DFT results

SrF2 in its bulk form (Fm-3m), etch reaction SrF2(s) + 2 HBr(g) → SrBr2(g) + 2 HF(g) by RPBE//r²SCAN+rVV10 (remark: only r2SCAN+rVV10 has a lab check's verdict) => overall reaction energy per atom removed 2.65 eV
α-PdCl2(110), reaction Pd* + 2 Cl* + 2 CH3CN(g) → Pd vacancy + PdCl2(CH3CN)2(g) at a top Pd atom (originally bonded to 4 Cl), 1.55 nm² cell by rev-vdW-DF2//r²SCAN+rVV10 (remark: not checked against measurements) => overall reaction energy per atom removed 1.90 eV
HfF4 (100) with one HfF4 unit added, reaction Hf* + 4 F* + 2 SiH4(g) → HfH2F2(g) + 2 SiH3F(g) at the added Hf atom (originally bonded to 6 F), lateral cell area of 1.52 nm² by r²SCAN+rVV10 (remark: this method missed its lab check on which materials etch) => overall reaction energy per atom removed 4.31 eV
bulk GaF3 (R-3c), etch reaction GaF3(s) + 2 H2(g) → GaH2F(g) + 2 HF(g) by ωB97M-V//r²SCAN+rVV10 (remark: only r2SCAN+rVV10 has a lab check's verdict) => overall reaction energy per atom removed 3.60 eV
fluorinated m-HfO2(-111) with 18.3 F/nm², reaction Hf* + 4 F* + 2 PEt3(g) → Hf vacancy + HfF4(PEt3)2(g) at a top Hf atom (originally bonded to 6 F; already out on the surface, 6.3 Å from its lattice site), for a reconstructed variant of the surface, lateral cell area 1.31 nm² by HSE06-D3(BJ)//r²SCAN+rVV10 (remark: not checked against measurements; the surface has many rebuilt forms, and lower ones may exist; the surface is metastable, as it has a lower form) => overall reaction energy per atom removed 0.54 eV
fluorinated α-Al2O3(0001), with 10.2 F per nm², reaction Al* + 3 F* + H2O(g) → Al vacancy + AlF2(OH)(g) + HF(g) at a top Al atom (originally bonded to 3 F and 3 O), in a rebuilt form of the surface, 1.37 nm² cell by rev-vdW-DF2//r²SCAN+rVV10 (remark: r2SCAN+rVV10 missed its lab check on which materials etch; the surface has many rebuilt forms, and lower ones may exist) => overall reaction energy per atom removed 4.52 eV
(10-14)-oriented MgCl2 surface, reaction Mg* + 2 Cl* + PF3(g) → Mg vacancy + MgCl2(PF3)(g) at a top Mg atom (originally bonded to 5 Cl), lateral cell area of 1.56 nm² by HSE06-D3(BJ)//r²SCAN+rVV10 (remark: not checked against measurements) => overall reaction energy per atom removed 3.14 eV
MgF2 in its bulk form (P42/mnm), etch reaction MgF2(s) + 2 NH3(g) → Mg(NH2)2(g) + 2 HF(g) by rev-vdW-DF2//r²SCAN+rVV10 (remark: only r2SCAN+rVV10 has a lab check's verdict) => overall reaction energy per atom removed 6.43 eV
ZnF2 (110) with one ZnF2 unit added, reaction Zn* + 2 F* + 2 Si(CH3)3(OCH3)(g) → Zn(OCH3)2(g) + 2 SiF(CH3)3(g) at the added Zn atom (originally bonded to 5 F), lateral cell area of 1.65 nm² by r²SCAN+rVV10 (remark: this method missed its lab check on which materials etch) => overall reaction energy per atom removed 2.24 eV
(111)-oriented BaF2 surface, reaction Ba* + 2 F* + 2 Si(CH3)3(OCH3)(g) → Ba vacancy + Ba(OCH3)2(g) + 2 SiF(CH3)3(g) at a top Ba atom (originally bonded to 7 F), lateral cell area of 1.48 nm² by ωB97M-V//r²SCAN+rVV10 (remark: r2SCAN+rVV10 missed its lab check on which materials etch) => overall reaction energy per atom removed 6.66 eV
α-AlF3(01-12), six-coordinated site, reaction Al* + 3 F* + N2H4(g) → Al vacancy + AlF3(N2H4)(g) at a top Al atom (originally bonded to 6 F), lateral cell area of 1.92 nm² by rev-vdW-DF2//r²SCAN+rVV10 (remark: not checked against measurements) => overall reaction energy per atom removed 3.09 eV
bulk InF3 (R-3c), etch reaction InF3(s) + 3 CH3SH(g) → In(SCH3)3(g) + 3 HF(g) by r²SCAN+rVV10 => overall reaction energy per atom removed 2.66 eV
bulk ScF3 (Pm-3m), etch reaction ScF3(s) + 2 CH3CN(g) → ScF3(CH3CN)2(g) by ωB97M-V//r²SCAN+rVV10 (remark: only r2SCAN+rVV10 has a lab check's verdict) => overall reaction energy per atom removed 1.86 eV
CdF2 in its bulk form (Fm-3m), etch reaction CdF2(s) + 2 CO(g) → CdF2(CO)2(g) by HSE06-D3(BJ)//r²SCAN+rVV10 (remark: only r2SCAN+rVV10 has a lab check's verdict) => overall reaction energy per atom removed 2.55 eV
fluorinated anatase TiO2(101) at an F density of 10.3 per nm², reaction Ti* + 4 F* + NH3(g) → Ti vacancy + TiF4(NH3)(g) at a top Ti atom (originally bonded to 4 O and 2 F), lateral cell area of 1.16 nm² by r²SCAN+rVV10 (remark: not checked against measurements) => overall reaction energy per atom removed 2.69 eV
CuBr(110), reaction Cu* + Br* + 2 CO(g) → Cu vacancy + CuBr(CO)2(g) at a top Cu atom (originally bonded to 3 Br), 1.78 nm² cell by ωB97M-V//r²SCAN+rVV10 (remark: not checked against measurements; the whole slab distorted, so it may not be the real surface) => overall reaction energy per atom removed 1.07 eV
amorphous ZrF4 (a-ZrF4), reaction Zr* + 4 F* + CH3OH(g) → Zr vacancy + ZrF3(OCH3)(g) + HF(g) at a top Zr atom (originally bonded to 6 F), lateral cell area of 1.39 nm² by RPBE//r²SCAN+rVV10 (remark: r2SCAN+rVV10 missed its lab check on which materials etch; one site of one small amorphous model) => overall reaction energy per atom removed 1.75 eV
YF3 in its bulk form (Pnma), etch reaction YF3(s) + 2 HI(g) → YFI2(g) + 2 HF(g) by r²SCAN+rVV10 => overall reaction energy per atom removed 4.92 eV
Fe(110) with one atom added on the surface, reaction Fe* + 2 HCl(g) + NH3(g) → FeCl2(NH3)(g) + H2(g) at the added Fe atom (originally bonded to 4 Fe), lateral cell area of 1.44 nm² by rev-vdW-DF2//r²SCAN+rVV10 (remark: not checked against measurements) => overall reaction energy per atom removed -0.99 eV